Calculated properties

At the harmonic transition-state theory on r²SCAN+rVV10//rev-vdW-DF2 level, bond cleavage in SiF2CH3* yielding CH3* and SiF2* on a hexagonal MoSi2(10-11) surface terminated by Si atoms (remark: the same calculation in rev-vdW-DF2 missed its lab check on barriers) shows a log10 kf(200 °C) in s⁻¹ of 7.2, a log10 kf(300 °C) in s⁻¹ of 8.0, a log10 kf(400 °C) in s⁻¹ of 8.6 and a log10 of the reverse rate coefficient in s⁻¹ per surface site at 300 °C, for unit coverages of the reacting species of 4.3.
At the harmonic transition-state theory on RPBE//rev-vdW-DF2 level, the dissociation of adsorbed COOH into adsorbed COH and O on Ir(111) shows a log10 kf(200 °C) in s⁻¹ of -6.6, a log10 kf(300 °C) in s⁻¹ of -3.1, a log10 kf(400 °C) in s⁻¹ of -0.7 and a log10 of the reverse rate coefficient in s⁻¹ per surface site at 300 °C, for unit coverages of the reacting species of -0.8.
At the harmonic transition-state theory on r²SCAN+rVV10//rev-vdW-DF2 level, *Al(CH3)2Cl + *ScI3 → *Al(CH3)2ClI + *ScI2 on the mixed Al/Sc-terminated Al3Sc(111) surface (remark: the same calculation in rev-vdW-DF2 missed its lab check on barriers; only an estimate, as no saddle converged) shows a log10 k_fwd (s⁻¹ per site, unit coverages) at 200 °C of -2.5, a log10 k_fwd (s⁻¹ per site, unit coverages) at 300 °C of 0.1, a log10 k_fwd (s⁻¹ per site, unit coverages) at 400 °C of 1.8 and a log10 of the reverse rate coefficient in s⁻¹ per surface site at 300 °C, for unit coverages of the reacting species of 9.1.
At the harmonic transition-state theory on r²SCAN+rVV10//rev-vdW-DF2 level, the reaction Mo(OH)* → Mo* + OH* on Si-terminated Mo3Si(110) (remark: the same calculation in rev-vdW-DF2 missed its lab check on barriers) shows a log10 kf(200 °C) in s⁻¹ of 4.3, a log10 kf(300 °C) in s⁻¹ of 5.6, a log10 kf(400 °C) in s⁻¹ of 6.5 and a log10 of the reverse rate coefficient in s⁻¹ per surface site at 300 °C, for unit coverages of the reacting species of 11.0.
According to harmonic transition-state theory on r²SCAN+rVV10//rev-vdW-DF2, the reaction of adsorbed SiH4 with adsorbed F to form adsorbed SiH3 and adsorbed HF on the Si-terminated (10-12) facet of TaSi2 (remark: the same calculation in rev-vdW-DF2 missed its lab check on barriers; the surface itself rearranges; the barrier may be far too high, as the path may not begin at the reactant's lowest pose) has a log10 k_fwd (s⁻¹ per site, unit coverages) at 200 °C of -4.0, a log10 k_fwd (s⁻¹ per site, unit coverages) at 300 °C of -1.0, a log10 k_fwd (s⁻¹ per site, unit coverages) at 400 °C of 1.1 and a log10 of the reverse rate coefficient in s⁻¹ per surface site at 300 °C, for unit coverages of the reacting species of 5.9.
According to harmonic transition-state theory on r²SCAN+rVV10//rev-vdW-DF2, the conversion of adsorbed CHCCHCCH and adsorbed oxygen into adsorbed CHCCHCC and adsorbed OH on Ru(0001) (remark: the same calculation in rev-vdW-DF2 missed its lab check on barriers) has a log10 k_fwd (s⁻¹ per site, unit coverages) at 200 °C of -6.0, a log10 k_fwd (s⁻¹ per site, unit coverages) at 300 °C of -2.6, a log10 k_fwd (s⁻¹ per site, unit coverages) at 400 °C of -0.2 and a log10 of the reverse rate coefficient in s⁻¹ per surface site at 300 °C, for unit coverages of the reacting species of 4.2.
According to harmonic transition-state theory on r²SCAN+rVV10//rev-vdW-DF2, TiCl3(ads) → TiCl2(ads) + Cl(ads) on C54-TiSi2(131) (Si/Ti termination, a < b < c) (remark: the same calculation in rev-vdW-DF2 missed its lab check on barriers) has a log10 kf(200 °C) in s⁻¹ of 3.7, a log10 kf(300 °C) in s⁻¹ of 5.2, a log10 kf(400 °C) in s⁻¹ of 6.3 and a log10 of the reverse rate coefficient in s⁻¹ per surface site at 300 °C, for unit coverages of the reacting species of 4.1.
At the harmonic transition-state theory on RPBE//rev-vdW-DF2 level, the conversion of adsorbed MoHF5 and adsorbed hydrogen into adsorbed MoF5 and adsorbed H2 on Mo(110) (remark: only an estimate, as no saddle converged) shows a log10 k_fwd (s⁻¹ per site, unit coverages) at 200 °C of 2.1, a log10 k_fwd (s⁻¹ per site, unit coverages) at 300 °C of 4.4, a log10 k_fwd (s⁻¹ per site, unit coverages) at 400 °C of 6.0 and a log10 of the reverse rate coefficient in s⁻¹ per surface site at 300 °C, for unit coverages of the reacting species of 3.9.
At the harmonic transition-state theory on optB88-vdW//rev-vdW-DF2 level, the dissociation of adsorbed PF into adsorbed F and P on Al/Rh-terminated RhAl(110) (remark: the same calculation in rev-vdW-DF2 missed its lab check on barriers; the path may rise further; only an estimate, as no saddle converged) shows a log10 kf(200 °C) in s⁻¹ of 9.8, a log10 kf(300 °C) in s⁻¹ of 10.2, a log10 kf(400 °C) in s⁻¹ of 10.6 and a log10 of the reverse rate coefficient in s⁻¹ per surface site at 300 °C, for unit coverages of the reacting species of 8.3.
At the harmonic transition-state theory on rev-vdW-DF2 level, the reaction CH2NH* → CH2N* + H* on Si-terminated ZrSi2(021) (axes c < a < b) (remark: this method missed its lab check on barriers) shows a log10 kf(200 °C) in s⁻¹ of 3.4, a log10 kf(300 °C) in s⁻¹ of 5.2, a log10 kf(400 °C) in s⁻¹ of 6.4, a log10 of the reverse rate coefficient in s⁻¹ per surface site at 300 °C, for unit coverages of the reacting species of 0.2 and a log10 of the reactive sticking probability at 300 °C of 0.0.
At the harmonic transition-state theory on r²SCAN+rVV10//rev-vdW-DF2 level, the conversion of Al(N(CH3)2)* + H* to Al* + HN(CH3)2* over IrAl(110) (Al/Ir-terminated) (remark: the same calculation in rev-vdW-DF2 missed its lab check on barriers; the saddle has no imaginary mode on a rigid slab; the saddle is only one stage's, and another may be higher; DFT didn't follow the whole path) shows a log10 k_fwd (s⁻¹ per site, unit coverages) at 200 °C of -5.2, a log10 k_fwd (s⁻¹ per site, unit coverages) at 300 °C of -2.3, a log10 k_fwd (s⁻¹ per site, unit coverages) at 400 °C of -0.3 and a log10 of the reverse rate coefficient in s⁻¹ per surface site at 300 °C, for unit coverages of the reacting species of 8.8.
According to harmonic transition-state theory on optB88-vdW//rev-vdW-DF2, the reaction AlH3F* → AlH3* + F* on Al-terminated γ-TiAl(110) (remark: the same calculation in rev-vdW-DF2 missed its lab check on barriers; a bond is so stretched that an adsorbate may be little more than its pieces; the barrier may be far too high, as the path may not begin at the reactant's lowest pose) has a log10 kf(200 °C) in s⁻¹ of 2.3, a log10 kf(300 °C) in s⁻¹ of 4.1 and a log10 kf(400 °C) in s⁻¹ of 5.4.
According to harmonic transition-state theory on rev-vdW-DF2, the reaction AlH(acac)* → Al(acac)* + H* on Al-terminated θ-CuAl2(001) (acac: acetylacetonate) (remark: this method missed its lab check on barriers; the surface itself rearranges) has a log10 kf(200 °C) in s⁻¹ of 3.1, a log10 kf(300 °C) in s⁻¹ of 4.9, a log10 kf(400 °C) in s⁻¹ of 6.2 and a log10 of the reverse rate coefficient in s⁻¹ per surface site at 300 °C, for unit coverages of the reacting species of 10.3.
At the harmonic transition-state theory on RPBE//rev-vdW-DF2 level, the formation of adsorbed 1,3-cyclohexadiene and H* from cyclo[CH2CH2CH2CHCHCH]* on Co(0001) (chd: 1,3-cyclohexadiene) shows a log10 kf(200 °C) in s⁻¹ of 7.0, a log10 kf(300 °C) in s⁻¹ of 8.1, a log10 kf(400 °C) in s⁻¹ of 8.8 and a log10 of the reverse rate coefficient in s⁻¹ per surface site at 300 °C, for unit coverages of the reacting species of 8.1.
According to harmonic transition-state theory on RPBE//rev-vdW-DF2, the reaction TiCpCl3* → TiCl3* + (Cp)* on Si-terminated TiSi(210) (axes b < c < a) (remark: DFT didn't follow the whole path) has a log10 kf(200 °C) in s⁻¹ of 4.1, a log10 kf(300 °C) in s⁻¹ of 5.7, a log10 kf(400 °C) in s⁻¹ of 6.8, a log10 of the reverse rate coefficient in s⁻¹ per surface site at 300 °C, for unit coverages of the reacting species of 2.7 and a log10 of the reactive sticking probability at 300 °C of -10.8.
According to harmonic transition-state theory on RPBE//rev-vdW-DF2, CoCl* + H* → Co* + HCl* on an Si-terminated CoSi2(111) slab has a log10 k_fwd (s⁻¹ per site, unit coverages) at 200 °C of 1.2, a log10 k_fwd (s⁻¹ per site, unit coverages) at 300 °C of 3.4, a log10 k_fwd (s⁻¹ per site, unit coverages) at 400 °C of 5.0 and a log10 of the reverse rate coefficient in s⁻¹ per surface site at 300 °C, for unit coverages of the reacting species of 9.4.